DFT results

amorphous indium gallium zinc oxide with an atomic ratio of In:Ga:Zn = 10:1:1, O atom (bonded to 3 In; 3.82 Å from the defect) at an O vacancy holding two H (charge +2; as one H on metal and a hydroxyl; the missing O was bonded to 3 In and 1 Zn; nearest metals In at 1.9 Å, In at 2.3 Å, Zn at 2.6 Å, In at 2.8 Å and In at 3.4 Å) by LAK on r²SCAN geometries (remark: such values missed their lab check; a learned potential made the glass; the sign means little, as η is near 1) -> oxygen-17 quadrupolar coupling C_Q -4.10 MHz
amorphous InGaZnO4 of low density (5.24 g/cm³), O atom (bonded to 2 Ga and 1 Zn; 3.32 Å from the defect) at an O vacancy (charge +2; the missing O was bonded to 2 In and 1 Zn; nearest metals In at 2.0 Å, In at 2.1 Å, Zn at 2.3 Å, Ga at 3.1 Å and Zn at 3.2 Å) by LAK on r²SCAN geometries (remark: such values missed their lab check; a learned potential made the glass; includes a lasting rearrangement of the glass) -> oxygen-17 quadrupolar coupling C_Q 4.43 MHz
amorphous indium gallium zinc oxide with an atomic ratio of In:Ga:Zn = 2:2:1, O atom (bonded to 1 In and 2 Ga; 3.39 Å from the defect) at interstitial H (charge -1; as a hydroxyl; nearest metals Zn at 2.5 Å, Ga at 2.5 Å, In at 2.8 Å, Zn at 2.8 Å and In at 3.0 Å) by HSE06 on r²SCAN geometries (remark: such values missed their lab check; a learned potential made the glass; metals trap two of the electrons, and in HSE06 such forms are almost never as stable as charge +1) -> oxygen-17 quadrupolar coupling C_Q 6.67 MHz
amorphous indium gallium zinc oxide with an atomic ratio of In:Ga:Zn = 4:2:3, O atom (bonded to 3 In and 1 Zn; 3.56 Å from the defect) at an O vacancy holding one H (charge -1; as H on metal; the missing O was bonded to 1 In, 1 Ga and 1 Zn; nearest metals Zn at 1.8 Å, In at 1.8 Å, In at 2.8 Å, In at 2.9 Å and Ga at 3.1 Å) by LAK on r²SCAN geometries (remark: such values missed their lab check; a learned potential made the glass; metals trap two of the electrons, and in HSE06 such forms are almost never as stable as charge +1) -> oxygen-17 quadrupolar coupling C_Q -2.81 MHz
amorphous indium gallium zinc oxide with an atomic ratio of In:Ga:Zn = 2:1:2, O atom (bonded to 1 In, 1 Ga and 2 Zn at 1.87 to 2.26 Å), quenched, defect-free, sample ID 4 by HSE06 on r²SCAN geometries (remark: such values missed their lab check; a learned potential made the glass) -> oxygen-17 quadrupolar coupling C_Q 2.21 MHz
amorphous indium gallium zinc oxide with an atomic ratio of In:Ga:Zn = 1:1:2, O atom (bonded to 1 In and 3 Zn; 3.74 Å from the defect) at interstitial H (charge +1; as a hydroxyl; nearest metals Zn at 2.3 Å, Zn at 2.5 Å, Ga at 2.5 Å, In at 2.9 Å and Ga at 3.0 Å) by LAK on r²SCAN geometries (remark: such values missed their lab check; a learned potential made the glass) -> oxygen-17 quadrupolar coupling C_Q -2.56 MHz
amorphous In2O3, O atom (of a hydroxyl; neighbours In at 2.27 Å (which has 6 O), In at 2.33 Å (6 O); H at 0.978 Å; 0.98 Å from the defect) at interstitial H (charge +1; as a hydroxyl; nearest metals In at 2.6 Å, In at 2.8 Å, In at 2.9 Å, In at 3.2 Å and In at 3.3 Å) by HSE06 on r²SCAN geometries (remark: such values missed their lab check; a learned potential made the glass) -> oxygen-17 quadrupolar coupling C_Q -5.79 MHz, quadrupolar asymmetry 0.50
amorphous indium gallium zinc oxide with an atomic ratio of In:Ga:Zn = 1:4:1, O atom (bonded to 2 Ga and 1 Zn; 3.78 Å from the defect) at an O vacancy (charge +2; the missing O was bonded to 1 In and 2 Ga; nearest metals Ga at 2.1 Å, Ga at 2.3 Å, Ga at 2.5 Å, In at 2.9 Å and Ga at 2.9 Å) by LAK on r²SCAN geometries (remark: such values missed their lab check; a learned potential made the glass) -> oxygen-17 quadrupolar coupling C_Q -5.36 MHz
glassy Ga2O3, O atom (neighbours Ga at 1.85 Å (which has 4 O), Ga at 1.86 Å (3 O), Ga at 1.95 Å (5 O); 2.91 Å from the defect) at an O vacancy holding one H (charge +1; as H on metal; the missing O was bonded to 3 Ga; nearest metals Ga at 1.7 Å, Ga at 2.5 Å, Ga at 2.6 Å, Ga at 3.6 Å and Ga at 3.6 Å) by DFT-r2SCAN (remark: such values missed their lab check; a learned potential made the glass; includes a lasting rearrangement of the glass) -> oxygen-17 quadrupolar coupling C_Q 6.25 MHz, quadrupolar asymmetry 0.13
amorphous In-Ga-Zn oxide (In:Ga:Zn = 2:1:3), O atom (bonded to 2 In, 1 Ga and 1 Zn; 3.91 Å from the defect) at an O vacancy holding one H (charge -1; as H on metal; the missing O was bonded to 1 In, 1 Ga and 2 Zn; nearest metals In at 1.9 Å, Ga at 1.9 Å, Zn at 2.4 Å, Zn at 2.4 Å and Zn at 3.4 Å) by HSE06 on r²SCAN geometries (remark: such values missed their lab check; a learned potential made the glass; it may ionize in a larger cell; metals trap two of the electrons, and in HSE06 such forms are almost never as stable as charge +1) -> oxygen-17 quadrupolar coupling C_Q 1.56 MHz
amorphous indium gallium zinc oxide with an atomic ratio of In:Ga:Zn = 3:1:2, O atom (bonded to 3 In and 1 Zn; 3.68 Å from the defect) (the lower in coupling of 2 such) at interstitial H (charge -1; as a hydroxyl; nearest metals Zn at 2.3 Å, In at 2.4 Å, In at 2.7 Å, In at 2.8 Å and In at 3.0 Å) by LAK on r²SCAN geometries (remark: such values missed their lab check; a learned potential made the glass; metals trap two of the electrons, and in HSE06 such forms are almost never as stable as charge +1; includes a lasting rearrangement of the glass) -> oxygen-17 quadrupolar coupling C_Q -2.56 MHz
amorphous oxide of In and Zn in the atomic ratio 1:3, O atom (bonded to 4 Zn at 1.93 to 2.18 Å), quenched, defect-free, sample ID 2 by HSE06 on r²SCAN geometries (remark: such values missed their lab check; a learned potential made the glass) -> oxygen-17 quadrupolar coupling C_Q -1.83 MHz
amorphous In-Ga oxide (In:Ga = 3:1), O atom (bonded to 4 In; 3.05 Å from the defect) (the higher in coupling of 2 such) at an O vacancy holding two H (charge +2; as one H on metal and a hydroxyl; the missing O was bonded to 3 In; nearest metals In at 1.8 Å, In at 2.2 Å, In at 2.3 Å, In at 3.7 Å and In at 3.7 Å) by HSE06 on r²SCAN geometries (remark: such values missed their lab check; a learned potential made the glass) -> oxygen-17 quadrupolar coupling C_Q 2.54 MHz
amorphous In-Ga-Zn oxide (In:Ga:Zn = 2:1:1), O atom (of a hydroxyl; neighbours Zn at 1.97 Å (which has 4 O), In at 2.23 Å (6 O), In at 2.30 Å (5 O); H at 0.987 Å; 0.99 Å from the defect) at interstitial H (charge -1; as a hydroxyl; nearest metals Zn at 2.5 Å, Ga at 2.8 Å, In at 2.8 Å, In at 3.0 Å and In at 3.0 Å) by DFT-r2SCAN (remark: such values missed their lab check; a learned potential made the glass; it may ionize in a larger cell; metals trap two of the electrons, and in HSE06 such forms are almost never as stable as charge +1) -> oxygen-17 quadrupolar coupling C_Q -5.55 MHz, quadrupolar asymmetry 0.08
amorphous In-Ga oxide (In:Ga = 1:1), O atom (bonded to 1 In and 2 Ga; to 3 Ga without the defect; 2.11 Å from the defect) at an O vacancy holding one H (charge +1; as H on metal; the missing O was bonded to 2 In and 1 Ga; nearest metals In at 1.8 Å, In at 2.0 Å, Ga at 2.8 Å, In at 3.6 Å and Ga at 3.7 Å) by DFT-r2SCAN (remark: such values missed their lab check; a learned potential made the glass; includes a lasting rearrangement of the glass) -> oxygen-17 quadrupolar coupling C_Q 5.50 MHz, quadrupolar asymmetry 0.30
amorphous indium gallium zinc oxide with an atomic ratio of In:Ga:Zn = 3:1:1, O atom (bonded to 3 In and 1 Ga; 3.29 Å from the defect) at an O vacancy holding two H (charge +2; as one H on metal and a hydroxyl; the missing O was bonded to 2 In and 2 Zn; nearest metals In at 2.0 Å, Zn at 2.2 Å, In at 2.4 Å, Zn at 2.7 Å and Zn at 3.1 Å) by HSE06 on r²SCAN geometries (remark: such values missed their lab check; a learned potential made the glass) -> oxygen-17 quadrupolar coupling C_Q -1.47 MHz
amorphous oxide of In and Zn in the atomic ratio 5:1, O atom (bonded to 3 In; 3.20 Å from the defect) at an O vacancy holding one H (charge +1; as H on metal; the missing O was bonded to 3 In and 1 Zn; nearest metals In at 2.0 Å, Zn at 2.5 Å, In at 2.6 Å, In at 2.8 Å and In at 3.0 Å) by HSE06 on r²SCAN geometries (remark: such values missed their lab check; a learned potential made the glass) -> oxygen-17 quadrupolar coupling C_Q 5.33 MHz
amorphous Ga-Zn oxide (Ga:Zn = 1:2), O atom (bonded to 4 Zn; 2.99 Å from the defect) at interstitial H (charge +1; as a hydroxyl; nearest metals Ga at 2.4 Å, Zn at 2.4 Å, Zn at 2.4 Å, Zn at 2.7 Å and Zn at 2.9 Å) by DFT-r2SCAN (remark: such values missed their lab check; a learned potential made the glass; includes a lasting rearrangement of the glass) -> oxygen-17 quadrupolar coupling C_Q 2.52 MHz, quadrupolar asymmetry 0.46
amorphous indium gallium zinc oxide with an atomic ratio of In:Ga:Zn = 5:1:6, O atom (bonded to 3 In and 1 Zn; 3.31 Å from the defect) at interstitial H (charge +1; as a hydroxyl; nearest metals Zn at 2.3 Å, In at 2.4 Å, In at 2.5 Å, Zn at 2.6 Å and In at 3.0 Å) by HSE06 on r²SCAN geometries (remark: such values missed their lab check; a learned potential made the glass) -> oxygen-17 quadrupolar coupling C_Q -3.77 MHz
amorphous oxide of In and Ga in the atomic ratio 1:2, O atom (bonded to 3 In and 1 Ga; 3.90 Å from the defect) at interstitial H (charge +1; as a hydroxyl; nearest metals Ga at 2.3 Å, In at 2.5 Å, In at 2.5 Å, Ga at 2.7 Å and Ga at 2.9 Å) by LAK on r²SCAN geometries (remark: such values missed their lab check; a learned potential made the glass) -> oxygen-17 quadrupolar coupling C_Q -3.01 MHz
amorphous indium gallium zinc oxide with an atomic ratio of In:Ga:Zn = 1:3:2, O atom (bonded to 3 Ga at 1.84 to 1.88 Å), quenched, defect-free, sample ID 7 by LAK on r²SCAN geometries (remark: such values missed their lab check; a learned potential made the glass) -> oxygen-17 quadrupolar coupling C_Q 5.74 MHz
amorphous In-Ga-Zn oxide (In:Ga:Zn = 4:1:1), O atom (bonded to 3 In and 1 Zn at 1.96 to 2.22 Å), defect-free, quenched sample 2 by HSE06 on r²SCAN geometries (remark: such values missed their lab check; a learned potential made the glass) -> oxygen-17 quadrupolar coupling C_Q 1.86 MHz
amorphous indium gallium zinc oxide with an atomic ratio of In:Ga:Zn = 1:1:4, O atom (bonded to 4 Zn; 3.81 Å from the defect) at interstitial H (charge +1; as a hydroxyl; nearest metals Zn at 2.3 Å, Zn at 2.4 Å, Zn at 2.4 Å, In at 2.5 Å and Zn at 2.6 Å) by DFT-r2SCAN (remark: such values missed their lab check; a learned potential made the glass; includes a lasting rearrangement of the glass) -> oxygen-17 quadrupolar coupling C_Q -2.43 MHz, quadrupolar asymmetry 0.85
amorphous oxide of In and Zn in the atomic ratio 2:1, O atom (bonded to 3 In; 1.80 Å from the defect) at interstitial H (charge +1; as a hydroxyl; nearest metals Zn at 2.3 Å, In at 2.6 Å, In at 2.6 Å, Zn at 2.6 Å and In at 2.9 Å) by DFT-r2SCAN (remark: such values missed their lab check; a learned potential made the glass) -> oxygen-17 quadrupolar coupling C_Q 3.58 MHz, quadrupolar asymmetry 0.37
amorphous indium gallium zinc oxide with an atomic ratio of In:Ga:Zn = 1:2:1, O atom (bonded to 1 In and 2 Ga; 3.92 Å from the defect) at interstitial H (charge +1; as a hydroxyl; nearest metals Ga at 2.5 Å, In at 2.7 Å, Zn at 2.7 Å, In at 2.9 Å and Ga at 2.9 Å) by HSE06 on r²SCAN geometries (remark: such values missed their lab check; a learned potential made the glass) -> oxygen-17 quadrupolar coupling C_Q 6.22 MHz
amorphous In-Zn oxide (In:Zn = 1:5), O atom (bonded to 4 Zn; 3.08 Å from the defect) at an O vacancy (charge +2; the missing O was bonded to 4 Zn; nearest metals Zn at 1.7 Å, Zn at 2.1 Å, Zn at 2.9 Å, Zn at 2.9 Å and Zn at 3.0 Å) by HSE06 on r²SCAN geometries (remark: such values missed their lab check; a learned potential made the glass) -> oxygen-17 quadrupolar coupling C_Q 3.07 MHz